Computed values

Compound; Case; Theory; Remark; ΔE_seg from the slab center, negative if favorable [eV per Mg]
freestanding ZrO₂ membrane with (101) faces and 6 cation layers, derived from the tetragonal P42/nmc polymorph; hkl for a 3.6 × 3.6 × 5.2 Å cell, adsorbate-free, 1 Zr → Mg substitution + 1 O vacancy per 45 Å² cell, Mg in cation layer 2 (surface = 1); PBEsol on r2SCAN+rVV10 geometries; "the same calculation in r2SCAN+rVV10 missed its lab check; the doped film is only metastable with the dopants in the middle; includes a rearrangement of a face with the dopants in the middle"; -0.977